compound; space group; functional; remark; result
VRh2Ni; P4/mmm; GAM; without LO-TO splitting; highest phonon wavenumber at q = 0 (without LO–TO splitting) 267 cm-1
TaTiSi2C4; No. 156; PET-OMAD-S (machine-learned potential); -; K0 193 GPa
SrMg2As2; No. 164; DFT (PBEsol); without LO-TO splitting; highest phonon wavenumber at q = 0 (without LO–TO splitting) 266 cm-1
ordered Hf0.5Zr0.5Re2; No. 216; DFT (PBEsol); -; E_form -0.32 eV/atom